Calculations on AgInMnTe₃ (Cm, No. 8) with r²SCAN+rVV10 yield a size of the spin moment per manganese atom with spin-orbit interaction included of 4.31 μB.

With DFT (r2SCAN), we obtain for FeHfNiZr (F4̄3m, No. 216) a size of the spin moment per hafnium atom with spin-orbit interaction included of 0.19 μB, a size of the spin moment per zirconium atom with spin-orbit interaction included of 0.19 μB, a size of the spin moment per iron atom with spin-orbit interaction included of 1.67 μB, a size of the spin moment per nickel atom with spin-orbit interaction included of 0.54 μB and a total spin moment (SOC included) of 1.43 μB per formula unit.

With DFT (r2SCAN), we obtain for MnSb₅Zr₁₀ (I422, No. 97) a size of the spin moment per manganese atom with spin-orbit interaction included of 3.62 μB.

With DFT (r2SCAN), we obtain for Hf₂PdTi (P4/mmm, No. 123) a size of the spin moment per titanium atom with spin-orbit interaction included of 1.26 μB.

Calculations on Cl₆CrCsSn (P312, No. 149) with r²SCAN+U+rVV10 yield a size of the spin moment per chromium atom with spin-orbit interaction included of 2.73 μB.

With r²SCAN+U+rVV10, we obtain for Cl₆KUV (P3̄1c, No. 163) a size of the spin moment per uranium atom with spin-orbit interaction included of 2.60 μB, a size of the spin moment per vanadium atom with spin-orbit interaction included of 2.51 μB and a total spin moment (SOC included) of 5.90 μB per formula unit.

With r²SCAN+rVV10, we obtain for K₃NpS₆Sn₂ (C2/m, No. 12) a size of the spin moment per neptunium atom with spin-orbit interaction included of 2.76 μB.

With r²SCAN+rVV10, we obtain for Cl₆LiNpTl (P3̄1c, No. 163) a size of the spin moment per neptunium atom with spin-orbit interaction included of 2.72 μB and a total spin moment (SOC included) of 2.87 μB per formula unit.

With r²SCAN+U, we obtain for F₈GdLiU (I4̄, No. 82) a size of the spin moment per gadolinium atom with spin-orbit interaction included of 6.82 μB, a size of the spin moment per uranium atom with spin-orbit interaction included of 1.59 μB and a total spin moment (SOC included) of 5.08 μB per formula unit.

Calculations on F₆RhSn (P1̄, No. 2) with DFT (r2SCAN) yield a size of the spin moment per rhodium atom with spin-orbit interaction included of 0.71 μB and a total spin moment (SOC included) of 1.01 μB per formula unit.

With r²SCAN+U+rVV10, we obtain for Cl₈HgMn₂Tl (P1̄, No. 2) a size of the spin moment per manganese atom with spin-orbit interaction included of 4.09 μB and a total spin moment (SOC included) of 9.00 μB per formula unit.

With DFT (r2SCAN), we obtain for G-phase Al₁₆Co₇Hf₆ a size of the spin moment per hafnium atom with spin-orbit interaction included of 0.22 μB and a total spin moment (SOC included) of 6.73 μB per formula unit.

With r²SCAN+U, we obtain for NiO₂₄P₆Sb₂Ti₃ (R3, No. 146) a size of the spin moment per nickel atom with spin-orbit interaction included of 1.70 μB and a total spin moment (SOC included) of 4.00 μB per formula unit.

With r²SCAN+rVV10, we obtain for Bi₅La₈Si (I4̄, No. 82) a size of the spin moment per lanthanum atom with spin-orbit interaction included of 0.20 μB and a total spin moment (SOC included) of 3.89 μB per formula unit.

Calculations on K2PuSnTe4 (P2/m) with r²SCAN+rVV10 yield a size of the spin moment per plutonium atom with spin-orbit interaction included of 4.55 μB.

With DFT (r2SCAN), we obtain for AsO₆PtSr (P312, No. 149) a size of the spin moment per platinum atom with spin-orbit interaction included of 0.26 μB and a total spin moment (SOC included) of 0.88 μB per formula unit.

With DFT (r2SCAN), we obtain for CoFe₄Hf₅ (P4/mmm, No. 123) a size of the spin moment per iron atom with spin-orbit interaction included of 1.03 μB and a size of the spin moment per cobalt atom with spin-orbit interaction included of 1.33 μB.

With r²SCAN+rVV10, we obtain for Cl₆PuRbSn (P312, No. 149) a size of the spin moment per plutonium atom with spin-orbit interaction included of 4.54 μB and a total spin moment (SOC included) of 4.86 μB per formula unit.

Calculations on GeHfMn (I4/mmm, No. 139) with DFT (r2SCAN) yield a size of the spin moment per manganese atom with spin-orbit interaction included of 3.51 μB.

Calculations on Au₃Mn (I4/mmm, No. 139) with DFT (r2SCAN) yield a size of the spin moment per manganese atom with spin-orbit interaction included of 4.34 μB.

With DFT (r2SCAN), we obtain for CuNiPtS₄ (Imma, No. 74) a size of the spin moment per nickel atom with spin-orbit interaction included of 0.90 μB and a total spin moment (SOC included) of 1.00 μB per formula unit.

Calculations on RbGaPaBr6 (P-31c) with r²SCAN+rVV10 yield a size of the spin moment per protactinium atom with spin-orbit interaction included of 0.90 μB and a total spin moment (SOC included) of 0.93 μB per formula unit.

With r²SCAN+rVV10, we obtain for Br₄Cs₂F₂Np (C2/m, No. 12) a size of the spin moment per neptunium atom with spin-orbit interaction included of 2.38 μB and a total spin moment (SOC included) of 2.87 μB per formula unit.

With r²SCAN+U+rVV10, we obtain for Br₆Li₂MnPb (R3, No. 146) a size of the spin moment per manganese atom with spin-orbit interaction included of 4.56 μB.

Calculations on CeI₆Y₂ (C2/m, No. 12) with r²SCAN+rVV10 yield a size of the spin moment per cerium atom with spin-orbit interaction included of 1.56 μB and a size of the spin moment per yttrium atom with spin-orbit interaction included of 0.34 μB.

With r²SCAN+rVV10, we obtain for As₄CePaSr₂ (P2/m, No. 10) a size of the spin moment per cerium atom with spin-orbit interaction included of 0.88 μB and a total spin moment (SOC included) of 0.93 μB per formula unit.

Calculations on CrHf₂S₄ (C2/m, No. 12) with DFT (r2SCAN) yield a size of the spin moment per chromium atom with spin-orbit interaction included of 3.43 μB.

With r²SCAN+U+rVV10, we obtain for NaTlCoCl4 (P21/m) a size of the spin moment per cobalt atom with spin-orbit interaction included of 2.56 μB.

With DFT (r2SCAN), we obtain for Ba₂O₆TaYb (Fm3̄m, No. 225) a size of the spin moment per ytterbium atom with spin-orbit interaction included of 0.86 μB and a total spin moment (SOC included) of 0.91 μB per formula unit.

Calculations on Ga2AmSe4 (Cccm) with r²SCAN+rVV10 yield a size of the spin moment per americium atom with spin-orbit interaction included of 6.44 μB.

With DFT (r2SCAN), we obtain for IrMn₃Sc₂ (C2/m, No. 12) a size of the spin moment per scandium atom with spin-orbit interaction included of 0.24 μB and a total spin moment (SOC included) of 2.34 μB per formula unit.

Calculations on Na4GaNp3S8 (R-3m) with DFT (r2SCAN) yield a size of the spin moment per neptunium atom with spin-orbit interaction included of 3.34 μB and a total spin moment (SOC included) of 11.00 μB per formula unit.